First-principles data

CuF6Rh (#163), point defect O(F), 2.78% O-doped; r²SCAN; total spin magnetic moment of the cell: 13 μ_B; maximum atom-resolved spin moment: 1.010 μ_B
FeHg3Se9Zn5 (#8), closely spaced impurity pair; r²SCAN; total spin magnetic moment of the cell: 8 μ_B; maximum atom-resolved spin moment: 3.465 μ_B
CoLi6O4 (#137), point defect Cd(Li) (site 2 of 2), on 1 of 24 sublattice sites; Hartree-Fock; total spin magnetic moment of the cell: 11 μ_B; maximum atom-resolved spin moment: 2.788 μ_B
Al4As6GaIn (#156), point defect V(Ga)^{0}, supercell of 48 atoms; r²SCAN (remark: doubtful: the moment doesn't fit the electron count, so bands are partly filled on this k-mesh); total spin magnetic moment of the cell: 1.21 μ_B; maximum atom-resolved spin moment: 0.353 μ_B
SSe2Te3Zn6 (#8), point defect Sb(Se) (site 2 of 2), on 1 of 4 sublattice sites; r2SCAN+D3(BJ)-ATM (remark: doubtful); total spin magnetic moment of the cell: 0.333 μ_B; maximum atom-resolved spin moment: 0.086 μ_B
C4CoN6 (#58), point defect Se(N) (next to 1 C), on 1 of 24 sublattice sites; r2SCAN+rVV10 (remark: doubtful: the cells may be in different spin or electronic states, so their differences needn't come from the stated change); total spin magnetic moment of the cell: 7 μ_B; maximum atom-resolved spin moment: 2.506 μ_B
wurtsalt N2ZnZr, point defect Si(N) (6-fold site), on 1 of 18 sublattice sites; PBEsol; total spin magnetic moment of the cell: 1 μ_B; maximum atom-resolved spin moment: 0.240 μ_B
Ga6InN7 (#146), point defect C(N) (site 1 of 3), on 1 of 14 sublattice sites; LDA (remark: doubtful: the moment doesn't fit the electron count, so bands are partly filled on this k-mesh); total spin magnetic moment of the cell: 0.784 μ_B; maximum atom-resolved spin moment: 0.110 μ_B
MoSe3Te5W3 (#156), point defect Nb(W) (next to 6 Se), on 1 of 9 sublattice sites; HSE06 (remark: doubtful); total spin magnetic moment of the cell: 0.500 μ_B; maximum atom-resolved spin moment: 0.122 μ_B
As2Ga3P (#156), point defect P(Ga)^{0} (site 2 of 6), supercell of 36 atoms; r2SCAN+D3(BJ) (remark: doubtful); total spin magnetic moment of the cell: 0.000 μ_B; maximum atom-resolved spin moment: 0.000 μ_B
Hf2S5SeTi, point defect V(S)^{0} (site 3 of 5) in a sheet, supercell of 27 atoms; v2-sregTM; total spin magnetic moment of the cell: 2 μ_B; maximum atom-resolved spin moment: 0.429 μ_B
Se8VW3 (#25), point defect Vac(W)^{0} (site 3 of 3), supercell of 24 atoms; LDA (remark: doubtful); total spin magnetic moment of the cell: 0.007 μ_B
ILaTl, point defect Sr(La) in a sheet, on 1 of 8 sublattice sites; r2SCAN+D3(BJ) (remark: doubtful: the moment doesn't fit the electron count, so bands are partly filled on this k-mesh); total spin magnetic moment of the cell: 0.514 μ_B; maximum atom-resolved spin moment: 0.029 μ_B
Ca5As4P4 (C2/m), neutral Ca vacancy (site 2 of 3), 26-atom cell; LAK; total spin magnetic moment of the cell: 2 μ_B; maximum atom-resolved spin moment: 0.265 μ_B
MgS (P42/mnm), As substituting for S, 1 in 16; PBEsol; total spin magnetic moment of the cell: 0.997 μ_B; maximum atom-resolved spin moment: 0.323 μ_B
C3Mg2 (#12), point defect Ag(Mg), on 1 of 24 sublattice sites; r²SCAN; total spin magnetic moment of the cell: 1 μ_B; maximum atom-resolved spin moment: 0.115 μ_B
Na3S4Ta (#121), point defect Mg(Na) (site 1 of 2), on 1 of 15 sublattice sites; r2SCAN+D3(BJ)-ATM; total spin magnetic moment of the cell: 0.999 μ_B; maximum atom-resolved spin moment: 0.131 μ_B
AlFe3 (#225), point defect H(i)^{0}, supercell of 32 atoms; HSE06; total spin magnetic moment of the cell: 65.62 μ_B; maximum atom-resolved spin moment: 3.042 μ_B
graphite (C) (#194), point defect Co(C) (site 1 of 2), 2.08% Co-doped; HSE06 (remark: doubtful); total spin magnetic moment of the cell: 0.500 μ_B; maximum atom-resolved spin moment: 0.067 μ_B
In2Ga2S3Te (P3m1), neutral Ga-on-Te antisite, 32-atom cell; LDA (remark: doubtful: the moment doesn't fit the electron count, so bands are partly filled on this k-mesh); total spin magnetic moment of the cell: 0.521 μ_B; maximum atom-resolved spin moment: 0.076 μ_B
stannite CdCu2SiTe4 (#121), point defect Ru(Cd), on 1 of 4 sublattice sites; r2SCAN+rVV10 (remark: doubtful: the moment doesn't fit the electron count, so bands are partly filled on this k-mesh); total spin magnetic moment of the cell: 0.807 μ_B; maximum atom-resolved spin moment: 0.561 μ_B
AsGa2P (#26), point defect V(As)^{0} (site 1 of 2), supercell of 32 atoms; N12 (remark: doubtful); total spin magnetic moment of the cell: 0.151 μ_B; maximum atom-resolved spin moment: 0.018 μ_B
CaO4Sr3 (#221), point defect P(O) (next to 2 Ca and 4 Sr), on 1 of 16 sublattice sites; mBEEF; total spin magnetic moment of the cell: 0.999 μ_B; maximum atom-resolved spin moment: 0.342 μ_B
O11Zr6 (#25), point defect Nb(Zr) (site 3 of 6), 16.7% Nb-doped; LDA; total spin magnetic moment of the cell: 0.942 μ_B; maximum atom-resolved spin moment: 0.712 μ_B
KAgRuCl6 (P312), Se substituting for Cl, 5.56% Se; PBEsol; total spin magnetic moment of the cell: 5 μ_B; maximum atom-resolved spin moment: 1.040 μ_B
SiSSe (Cmmm), As substituting for Se, 1 in 16; rVV10; total spin magnetic moment of the cell: 1 μ_B; maximum atom-resolved spin moment: 0.373 μ_B
Ba2O3Zn (#15), point defect Y(Ba) (site 1 of 2), on 1 of 8 sublattice sites; PBEsol (remark: doubtful: the moment doesn't fit the electron count, so bands are partly filled on this k-mesh); total spin magnetic moment of the cell: 0.625 μ_B; maximum atom-resolved spin moment: 0.035 μ_B
Al8As5PSb2 (#8), point defect V(As)^{0} (site 4 of 5), supercell of 32 atoms; TPSSh (remark: doubtful); total spin magnetic moment of the cell: 0.500 μ_B; maximum atom-resolved spin moment: 0.055 μ_B
Cd2OS (#122), point defect P(S), 25% P-doped; HSE06; total spin magnetic moment of the cell: 1 μ_B; maximum atom-resolved spin moment: 0.298 μ_B
α-TeO2 (P41212), Mo substituting for Te, 25% Mo; PBEsol; total spin magnetic moment of the cell: 2 μ_B
tetragonal CoH5Mg2, point defect Fe(Co), on 1 of 8 sublattice sites; PBEsol+SOC; total spin magnetic moment of the cell: 0.998 μ_B; maximum atom-resolved spin moment: 0.406 μ_B; maximum magnitude of the site-projected orbital moment: 0.002 μ_B
AlGaMgSe2Te2 (#1), point defect Sb(Se) (site 1 of 2), on 1 of 10 sublattice sites; PBEsol; total spin magnetic moment of the cell: 1 μ_B; maximum atom-resolved spin moment: 0.282 μ_B